{"formula": "Pt interstitial inside the layer of free-standing monolayer 2H-MoTe₂", "xc": "r²SCAN+rVV10+SOC", "remark": "such values missed their lab check", "(0/−) acceptor level above the valence band [eV]": 0.89, "(0/−) acceptor level below the conduction band [eV]": 0.15, "vacuum-aligned ε(0/-1) [eV]": -4.06, "(−/2−) double acceptor level above the valence band [eV]": 1.49, "(−/2−) double acceptor level below the conduction band [eV]": -0.45, "vacuum-aligned ε(-1/-2) [eV]": -3.45}
{"formula": "BAs", "sg": "No. 216", "case": "Ge on As's site at the As core of the 90° Shockley partial, Burgers vector 1/6⟨112⟩, line along ⟨110⟩, glide plane (111), core structure: glide set, with the double-period reconstruction, one defect per 13.5 Å of line", "xc": "r2SCAN", "remark": "this method missed its lab check in Si; the clean core has a lower form, which was corrected for; includes the potential of a charged line, which depends on the cell", "binding energy to the dislocation (positive = attractive) at a Fermi level 0.11 eV above the VBM [eV]": 1.14, "binding energy to the dislocation (positive = attractive) at a Fermi level 0.54 eV above the VBM [eV]": 1.14}
{"formula": "gaseous ScCp2(SH)", "case": "name: bis(cyclopentadienyl)(sulfanyl)scandium", "xc": "PBE0-D3(BJ)//ωB97X-D3(BJ)", "remark": "not checked against measurements", "vertical IP [eV]": 8.22, "adiabatic IP [eV]": 7.66, "EA_v [eV]": 0.33, "adiabatic electron affinity (EA_a) [eV]": 0.57, "VDE (anion) [eV]": 0.59}
{"formula": "reaction Ru(CO)₅* → Ru(CO)₄* + CO* on Al-terminated RuAl(100) whose surface already holds 3.1 CH₃CH(CH₂)CH₃ per nm²", "case": "simulation cell of 1.61 nm² in the surface plane", "xc": "harmonic transition-state theory on r²SCAN+rVV10//rev-vdW-DF2", "remark": "the same calculation in rev-vdW-DF2 missed its lab check on clean surfaces' barriers; may be too fast, as any rise to the separated fragments isn't counted", "log10 of the forward rate constant in s⁻¹ at 200 °C": 3.1, "log10 of the forward rate constant in s⁻¹ at 300 °C": 4.9, "log10 of the forward rate constant in s⁻¹ at 400 °C": 6.2, "log10 γ (reaction probability per gas-phase collision with the surface, no blocking by the layer, 300 °C)": 0.0}
{"formula": "non-crystalline In–Ga–Zn oxide with [In]:[Ga]:[Zn] = 1:4:1", "case": "O atom (bonded to 2 Ga; 2.99 Å from the defect) at an O vacancy holding one H (charge -1; as H on metal; the missing O was bonded to 2 Ga and 1 Zn; nearest metals Ga at 1.3 Å, Ga at 1.7 Å, Zn at 2.1 Å, Ga at 3.0 Å and Ga at 3.5 Å)", "xc": "r2SCAN", "remark": "not checked against measurements; a learned potential made the glass; metals trap two of the electrons, and in HSE06 such forms are almost never as stable as charge +1; without the cell's charged background, about 0.2 eV higher per unit of positive charge; with the core hole its sign may differ", "initial-state O 1s core-level binding energy shift relative to the O average in the defect-free film [eV]": -0.40, "initial-state ΔBE(O 1s) vs. the same atom without the defect [eV]": -0.07}
{"formula": "In-Ga-O in the amorphous phase (In:Ga at. ratio 3:1)", "case": "O atom (bonded to 2 In and 1 Ga; to 3 In and 1 Ga without the defect; 3.08 Å from the defect) at an O vacancy with one H 2.3 Å away (charge -1; as H on metal; the missing O was bonded to 4 In; the metals nearest to the vacant site are Ga at 1.6 Å, In at 2.2 Å, In at 2.3 Å, In at 2.6 Å and In at 3.7 Å)", "xc": "r2SCAN", "remark": "not checked against measurements; a learned potential made the glass; it may ionize in a larger cell; metals trap two of the electrons, and in HSE06 such forms are almost never as stable as charge +1; without the cell's charged background, about 0.2 eV higher per unit of positive charge; with the core hole its sign may differ", "initial-state O 1s core-level binding energy shift relative to the O average in the defect-free film [eV]": -0.42, "initial-state ΔBE(O 1s) vs. the same atom without the defect [eV]": -0.15}
{"formula": "gaseous SnCl2I", "case": "name: dichloroiodotin", "xc": "binary-encounter-Bethe (BEB) theory on G0W0 levels//ωB97X-D3(BJ)", "remark": "not checked against measurements", "electron energy at the ionization cross section maximum [eV]": 59}
{"formula": "aqueous cleavage of the Si-O bond of Si(CH3)3-OH (a cluster model of a low-k organosilicate) by OH⁻", "case": "3 extra explicit H2O, [etchant] = 1 M, associative pathway", "xc": "PBE0-D3(BJ)/SMD//B3LYP-D4", "remark": "this method missed its lab check", "largest free energy barrier at 25 °C measured from the reactants or any preceding minimum [kJ mol⁻¹]": 82.4, "log10(k_Eyring/s⁻¹) per bond at 25 °C with 1 mol/L etchant": -1.6}
{"formula": "N on O's site near the interface of SiO2 on the polar faces of GaN", "case": "1.3 Å into the amorphous SiO2 from interface 1, the Ga face, (0001), of GaN against SiO2, at a site bonded to 1 Ga + 1 Si", "xc": "TASK", "remark": "one site in one model; a metastable level in HSE06; the same calculation in HSE06 missed its lab check", "ε(+1/0) − E_VBM, GaN [eV]": 0.65}
{"formula": "amorphous In-Ga-Zn oxide (In:Ga:Zn = 2:1:3)", "case": "O atom (bonded to 1 In, 1 Ga and 2 Zn; to 1 Ga and 2 Zn without the defect; 3.08 Å from the defect) at an O vacancy (charge 0; the missing O was bonded to 1 Ga and 2 Zn; nearest metals Ga at 1.4 Å, Zn at 1.5 Å, Zn at 2.1 Å, Zn at 3.1 Å and In at 3.5 Å)", "xc": "r2SCAN", "remark": "not checked against measurements; a learned potential made the glass; with the core hole its sign may differ", "initial-state O 1s core-level binding energy shift relative to the O average in the defect-free film [eV]": -0.04, "initial-state ΔBE(O 1s) vs. the same atom without the defect [eV]": -0.09}
{"formula": "In-Zn-O in the amorphous phase (In:Zn at. ratio 1:2)", "case": "Zn atom (bonded to 4 O; to 5 O without the defect; 3.76 Å from the defect) at an O vacancy with one H 2.9 Å away (charge -1; as H on metal; the missing O was bonded to 4 Zn; the metals nearest to the vacant site are Zn at 1.5 Å, Zn at 1.6 Å, Zn at 1.8 Å, Zn at 2.3 Å and Zn at 3.2 Å)", "xc": "LAK on r²SCAN geometries", "remark": "such values missed their lab check; a learned potential made the glass; it may ionize in a larger cell; metals trap two of the electrons, and in HSE06 such forms are almost never as stable as charge +1", "electric quadrupole interaction constant C_Q(⁶⁷Zn) [MHz]": -13.4}
{"formula": "dissociation of adsorbed HF into adsorbed F and H on Pt(111)", "xc": "r²SCAN+rVV10//rev-vdW-DF2", "remark": "the same calculation in rev-vdW-DF2 missed its lab check", "forward activation barrier from the adsorbed reactant [eV]": 0.68, "Ea,app (from the gas-phase reactant) [eV]": 0.44}